First-principles data

Task: estimate the LAK on r2SCAN geometries result for an O atom (neighbours Ga at 2.04 Å (which has 5 O), In at 2.05 Å (5 O), In at 2.18 Å (6 O); 2.61 Å from the defect) at interstitial H (charge -1; as H on metal; nearest metals Zn at 1.7 Å, Zn at 1.7 Å, In at 2.6 Å, Ga at 3.3 Å and Zn at 3.3 Å) in amorphous InGaZnO$_{4}$ (a-InGaZnO$_{4}$) (remark: such values missed their lab check; a learned potential made the glass; usually not the lowest form at this charge).
Answer: quadrupole coupling C_Q of ¹⁷O -4.54 MHz and field-gradient asymmetry η 0.63